We ran r2SCAN+rVV10 on an unsupported 6-cation-layer (001) slab cleaved from ferroelectric o-HfO2 (Pca21) (polar axis c, 1×2 cell, with 3 × (OH⁻ added on the positive face and H⁺ added on the negative face) per 52 Å² cell) (remark: not checked against measurements) and found that its average bond length in cation layer 1 from the positive polar surface is 2.092 Å, its average bond length in cation layer 2 from the positive polar surface is 2.130 Å, its average bond length in cation layer 3 from the positive polar surface is 2.129 Å, its average bond length in cation layer 4 from the positive polar surface is 2.130 Å, its average bond length in cation layer 5 from the positive polar surface is 2.127 Å and its average bond length in cation layer 6 from the positive polar surface is 2.094 Å.